| Compound | Space group | Functional | Cell volume per atom [Å^3/atom] |
|---|---|---|---|
| GaTi4C2S | P-6m2 | PET-OMAD-S (machine-learned potential) | 13 |